Q: What does r2SCAN+rVV10 give for the reaction O-H* + HfCl4 → O-HfCl3* + HCl at a full inhibitor layer of butylphosphonic acid (bound by BuPO3H2 + OH* → PC4H10O3* + H2O; 0.7 per nm²) on methylated a-SiO2 representing SiOCH, with surface densities of 2.8 nm⁻² for Si-CH3 and 1.4 nm⁻² for OH (A = 1.45 nm² per cell) (remark: one patch of a glass that a learned potential made; the slab may have a lower form)?
A: The Bader charge of the reacting O atom at the transition state is -1.47 e, the Bader charge of the reacting H atom at the transition state is 0.48 e, the Bader charge of the reacting Hf atom at the transition state is 2.49 e and the Bader charge of the reacting Cl atom at the transition state is -0.52 e.